Calculated properties

Au1 Ba8 Sr2 [C2/m] / DFT (r2SCAN) / atomic volume: 61 Å³ per atom
Ca3 Ga3 Pt1 [C2/m] / DFT (r2SCAN) / atomic volume: 24 Å³ per atom